First-principles data

We ran rev-vdW-DF2 on subsurface O_i at the Al-terminated γ-TiAl(110) surface (indices of the four-atom cell, the most weakly bound atom of an adsorbed layer of 10.2 O atoms/nm² (7 per cell), with the others left on the surface, most stable site 2.15 to 5 Å deep) and found that its vibrational frequency of O in the fixed host (lowest of three modes) is 369 cm⁻¹, its vibrational frequency of O in the fixed host (middle of three modes) is 488 cm⁻¹ and its vibrational frequency of O in the fixed host (highest of three modes) is 519 cm⁻¹.